| crystal | symmetry | case | functional | remark | density of states within about 0.4 eV of the Fermi level [states/eV per atom] |
|---|---|---|---|---|---|
| Nb6PtAg | No. 200 | point defect Au(Ag), 1 out of 4 | r²SCAN | - | 1.025 |
| BaAu2SnSb | No. 119 | point defect V(Sn)^0, simulation box of 25 atoms | r²SCAN | - | 0.369 |
| TiNbWAl | No. 216 | - | TPSS | - | 0.617 |
| BaLaPd2As2 | No. 164 | point defect V(Pd)^0, simulation box of 24 atoms | AM05 | - | 0.377 |
| TiTaW2 | No. 216 | point defect V(W)^0 (next to 4 Ta and 4 W), simulation box of 32 atoms | HISS | - | 0.709 |
| PtCu2Al | No. 119 | point defect Cu(Al)^0, simulation box of 32 atoms | HSE06 | - | 0.254 |
| CsHg | No. 2 | point defect Al(Hg) (7-fold site), 1 out of 16 | r²SCAN | - | 0.696 |
| TiCu3O4 | No. 8 | point defect Zn(Cu) (3-fold site), 1 out of 9 | r2SCAN+rVV10 | doubtful: the average over energy may be far from the value at the Fermi level itself, and can even change the other way | 0.328 |